HSE06 on r2SCAN geometries run on amorphous In-Ga-Zn oxide (In:Ga:Zn = 1:3:6), O atom (bonded to 2 In and 1 Zn; 3.02 Å from the defect) at an O vacancy (charge 0; the missing O was bonded to 2 In, 1 Ga and 1 Zn; nearest metals Zn at 1.8 Å, In at 1.8 Å, Ga at 2.3 Å, In at 2.6 Å and Zn at 3.3 Å) (remark: such values missed their lab check; a learned potential made the glass; it may ionize in a larger cell) finished: ¹⁷O QCC (C_Q) = 3.38 MHz
HSE06 on r2SCAN geometries run on amorphous InGaZnO4 of low density (4.75 g/cm³), O atom (bonded to 2 In and 2 Zn; 3.25 Å from the defect) at interstitial H (charge +1; as a hydroxyl; nearest metals Zn at 2.5 Å, In at 2.6 Å, Zn at 2.6 Å, In at 2.8 Å and In at 3.0 Å) (remark: such values missed their lab check; a learned potential made the glass) finished: ¹⁷O QCC (C_Q) = 3.12 MHz
r2SCAN run on amorphous In-Ga-Zn oxide (In:Ga:Zn = 2:1:1), O atom (bonded to 2 In and 2 Zn; 3.34 Å from the defect) at an O vacancy (charge 0; the missing O was bonded to 2 In and 2 Zn; nearest metals Zn at 1.6 Å, In at 1.9 Å, In at 2.2 Å, Zn at 2.4 Å and In at 3.5 Å) (remark: such values missed their lab check; a learned potential made the glass) finished: ¹⁷O QCC (C_Q) = 1.49 MHz, η_Q = 0.85
r2SCAN run on amorphous In-Ga oxide (In:Ga = 1:1), O atom (bonded to 3 In and 1 Ga; 2.95 Å from the defect) at interstitial H (charge -1; as H on metal; nearest metals Ga at 1.7 Å, In at 2.0 Å, Ga at 2.7 Å, In at 3.3 Å and In at 3.3 Å) (remark: such values missed their lab check; a learned potential made the glass; usually not the lowest form at this charge) finished: ¹⁷O QCC (C_Q) = 1.87 MHz, η_Q = 0.49
HSE06 on r2SCAN geometries run on amorphous multicomponent oxide with In, Ga and Zn cations in a mole ratio of 2:1:2, O atom (bonded to 1 Ga and 2 Zn; 3.47 Å from the defect) at an O vacancy holding one H (charge +1; as H on metal; the missing O was bonded to 1 In and 2 Ga; nearest metals Ga at 2.1 Å, Ga at 2.4 Å, In at 2.7 Å, Zn at 3.2 Å and Zn at 3.2 Å) (remark: such values missed their lab check; a learned potential made the glass) finished: ¹⁷O QCC (C_Q) = 5.87 MHz
LAK on r2SCAN geometries run on amorphous indium-zinc oxide (1:3 In:Zn), O atom (bonded to 1 In and 3 Zn at 1.88 to 2.21 Å), sample 3, generated by quenching, no defect introduced (remark: such values missed their lab check; a learned potential made the glass) finished: ¹⁷O QCC (C_Q) = -2.74 MHz
LAK on r2SCAN geometries run on amorphous In-Ga-Zn oxide (In:Ga:Zn = 4:2:3), O atom (bonded to 1 In, 1 Ga and 1 Zn at 1.81 to 2.23 Å), defect-free, quenched sample 4 (remark: such values missed their lab check; a learned potential made the glass) finished: ¹⁷O QCC (C_Q) = 4.13 MHz
r2SCAN run on amorphous gallium-zinc oxide (5:1 Ga:Zn), O atom (bonded to 3 Ga; 3.86 Å from the defect) at interstitial H (charge -1; as H on metal; nearest metals Zn at 1.7 Å, Ga at 1.7 Å, Zn at 3.1 Å, Ga at 3.2 Å and Zn at 3.2 Å) (remark: such values missed their lab check; a learned potential made the glass; usually not the lowest form at this charge; includes a lasting rearrangement of the glass) finished: ¹⁷O QCC (C_Q) = 3.00 MHz, η_Q = 0.75
LAK on r2SCAN geometries run on amorphous In-Ga-Zn oxide (In:Ga:Zn = 3:1:2), O atom (bonded to 1 In and 3 Zn; 3.01 Å from the defect) at an O vacancy holding one H (charge +1; as H on metal; the missing O was bonded to 3 In; nearest metals In at 2.0 Å, In at 2.3 Å, In at 2.5 Å, Zn at 3.6 Å and In at 3.7 Å) (remark: such values missed their lab check; a learned potential made the glass; the sign means little, as η is near 1) finished: ¹⁷O QCC (C_Q) = -1.73 MHz
r2SCAN run on amorphous In-Ga-Zn oxide (In:Ga:Zn = 5:1:6), O atom (bonded to 1 Ga and 3 Zn; 3.54 Å from the defect) at an O vacancy (charge +2; the missing O was bonded to 2 In and 2 Zn; nearest metals In at 2.2 Å, Zn at 2.2 Å, Zn at 2.2 Å, In at 2.3 Å and Zn at 3.6 Å) (remark: such values missed their lab check; a learned potential made the glass; includes a lasting rearrangement of the glass) finished: ¹⁷O QCC (C_Q) = -2.83 MHz, η_Q = 0.60
r2SCAN run on amorphous multicomponent oxide with In, Ga and Zn cations in a mole ratio of 1:2:1, O atom (bonded to 1 In, 1 Ga and 1 Zn; 2.84 Å from the defect) at an O vacancy holding two H (charge 0; as two H on metals; the missing O was bonded to 3 In; nearest metals In at 2.1 Å, In at 2.1 Å, In at 2.1 Å, Ga at 3.2 Å and Zn at 3.7 Å) (remark: such values missed their lab check; a learned potential made the glass) finished: ¹⁷O QCC (C_Q) = 4.23 MHz, η_Q = 0.59
r2SCAN run on amorphous multicomponent oxide with In, Ga and Zn cations in a mole ratio of 3:2:1, O atom (bonded to 1 In, 1 Ga and 1 Zn at 1.82 to 2.13 Å), sample 2, generated by quenching, no defect introduced (remark: such values missed their lab check; a learned potential made the glass) finished: ¹⁷O QCC (C_Q) = 5.21 MHz, η_Q = 0.31
LAK on r2SCAN geometries run on amorphous multicomponent oxide with In, Ga and Zn cations in a mole ratio of 1:3:2, O atom (bonded to 1 In, 1 Ga and 3 Zn; 3.44 Å from the defect) at interstitial H (charge +1; as a hydroxyl; nearest metals Ga at 2.4 Å, Zn at 2.6 Å, In at 2.6 Å, Ga at 2.7 Å and Zn at 2.9 Å) (remark: such values missed their lab check; a learned potential made the glass) finished: ¹⁷O QCC (C_Q) = 1.76 MHz
r2SCAN run on amorphous indium-zinc oxide (1:1 In:Zn), O atom (bonded to 2 In and 2 Zn at 1.96 to 2.25 Å), sample 3, generated by quenching, no defect introduced (remark: such values missed their lab check; a learned potential made the glass) finished: ¹⁷O QCC (C_Q) = 3.79 MHz, η_Q = 0.75
LAK on r2SCAN geometries run on amorphous indium-zinc oxide (1:5 In:Zn), O atom (bonded to 3 In at 2.08 to 2.17 Å), sample 1, generated by quenching, no defect introduced (remark: such values missed their lab check; a learned potential made the glass) finished: ¹⁷O QCC (C_Q) = 3.20 MHz
HSE06 on r2SCAN geometries run on amorphous multicomponent oxide with In, Ga and Zn cations in a mole ratio of 4:1:1, O atom (bonded to 3 In and 1 Ga; 3.52 Å from the defect) at interstitial H (charge -1; as H on metal; nearest metals Zn at 1.8 Å, In at 1.8 Å, In at 2.8 Å, Ga at 2.9 Å and In at 3.0 Å) (remark: such values missed their lab check; a learned potential made the glass; usually not the lowest form at this charge) finished: ¹⁷O QCC (C_Q) = 4.21 MHz
HSE06 on r2SCAN geometries run on amorphous multicomponent oxide with In, Ga and Zn cations in a mole ratio of 2:2:1, O atom (bonded to 3 In and 1 Zn; 2.35 Å from the defect) at interstitial H (charge -1; as a hydroxyl; nearest metals In at 2.6 Å, In at 2.6 Å, In at 2.7 Å, Ga at 2.8 Å and In at 2.8 Å) (remark: such values missed their lab check; a learned potential made the glass; it may ionize in a larger cell; metals trap two of the electrons, and in HSE06 such forms are almost never as stable as charge +1) finished: ¹⁷O QCC (C_Q) = -2.59 MHz
HSE06 on r2SCAN geometries run on amorphous multicomponent oxide with In, Ga and Zn cations in a mole ratio of 1:4:1, O atom (bonded to 1 In and 2 Ga; to 1 In and 3 Ga without the defect; 3.29 Å from the defect) at interstitial H (charge +1; as a hydroxyl; nearest metals Ga at 2.4 Å, Ga at 2.5 Å, Ga at 2.6 Å, Ga at 2.6 Å and In at 2.7 Å) (remark: such values missed their lab check; a learned potential made the glass) finished: ¹⁷O QCC (C_Q) = 2.41 MHz
LAK on r2SCAN geometries run on amorphous In2O3, O atom (bonded to 4 In at 2.09 to 2.18 Å), defect-free, quenched sample 4 (remark: such values missed their lab check; a learned potential made the glass) finished: ¹⁷O QCC (C_Q) = -2.09 MHz
LAK on r2SCAN geometries run on amorphous indium-gallium oxide (3:1 In:Ga), O atom (bonded to 4 In at 2.15 to 2.31 Å), sample 3, generated by quenching, no defect introduced (remark: such values missed their lab check; a learned potential made the glass) finished: ¹⁷O QCC (C_Q) = 2.03 MHz
r2SCAN run on amorphous indium-zinc oxide (2:1 In:Zn), O atom (bonded to 3 In at 2.05 to 2.34 Å), sample 1, generated by quenching, no defect introduced (remark: such values missed their lab check; a learned potential made the glass) finished: ¹⁷O QCC (C_Q) = -4.19 MHz, η_Q = 0.18
HSE06 on r2SCAN geometries run on amorphous In-Ga-Zn oxide (In:Ga:Zn = 1:1:4), O atom (bonded to 3 In and 1 Zn; 2.84 Å from the defect) at an O vacancy (charge +2; the missing O was bonded to 1 In, 1 Ga and 2 Zn; nearest metals Zn at 1.7 Å, Zn at 2.1 Å, Ga at 2.3 Å, In at 2.7 Å and Zn at 3.1 Å) (remark: such values missed their lab check; a learned potential made the glass) finished: ¹⁷O QCC (C_Q) = 2.35 MHz
LAK on r2SCAN geometries run on amorphous In-Ga-Zn oxide (In:Ga:Zn = 10:1:1), O atom (bonded to 3 In; to 4 In without the defect; 2.74 Å from the defect) at interstitial H (charge -1; as a hydroxyl; nearest metals In at 2.4 Å, In at 2.5 Å, In at 2.6 Å, In at 2.9 Å and In at 3.1 Å) (remark: such values missed their lab check; a learned potential made the glass; it may ionize in a larger cell; metals trap two of the electrons, and in HSE06 such forms are almost never as stable as charge +1) finished: ¹⁷O QCC (C_Q) = -2.86 MHz
LAK on r2SCAN geometries run on amorphous indium-gallium oxide (1:5 In:Ga), O atom (bonded to 3 Ga at 1.80 to 1.98 Å), sample 1, generated by quenching, no defect introduced (remark: such values missed their lab check; a learned potential made the glass) finished: ¹⁷O QCC (C_Q) = 5.02 MHz